DFT results

[AM05] chalcopyrite AlCuSe2, Ru-on-Cu substitution, substituted fraction x = 1/8: total spin magnetic moment of the cell = 3 μB, maximum site-projected spin moment = 2.017 μB
[PET-MAD-S 1.6 (machine-learned potential)] BaTa2Se3S3 (Cm): heat of formation = -1.2 eV/atom
[r2SCAN meta-GGA] CdAs4 (P21/c), Se substituting for As (4-fold site), 1 in 24: density of electronic states g(E) within roughly 0.4 eV on either side of the Fermi level = 0.162 states/eV per atom
[DFT (PBEsol)] tetragonal YB4 (P4/mbm), O-on-B substitution (site 1 of 3), substituted fraction x = 1/32: substitutional energy = 1.2 eV
[r2SCAN meta-GGA] Pt5PdGe2Si (Amm2): a = 3.614 Å, cell parameter along the b axis = 11.43 Å, cell parameter along the c axis = 6.558 Å, volumetric mass density = 15.39 g cm⁻³, mean nearest-neighbour (NN) spacing = 2.486 Å, minimum atomic pair distance r_min = 2.453 Å
[r2SCAN meta-GGA] trigonal RhMgRbCl6 (P312) (remark: doubtful): average electron effective mass = 6.59 m₀
[r²SCAN+D3(BJ)-ATM] Ga2SiS (I-42d), (110) surface, 9.8 Å film: electron affinity (EA) = 4.3 eV
[r2SCAN meta-GGA] Y6TaNbO14 (C2): bulk modulus K = 147 GPa
[HSE06 hybrid DFT] (010)-oriented monoclinic AlGa2As3 surface (Cc), 6.9 Å thin film: ionization energy = 5.6 eV
[MS2] rhombohedral CoSi (R-3m): computed electronic band gap = 0.0 eV
[HISS] (001)-oriented monoclinic RhV4 surface (C2/m), 10.5 Å thin film (remark: doubtful: it includes the strain energy of another functional's geometry): E_surf = 3.1 J/m²
[r2SCAN meta-GGA] (001)-oriented tetragonal MnCu4Se4 surface (I-42m), 22.2 Å thin film: magnetic moment per atom = 0.3 μB/atom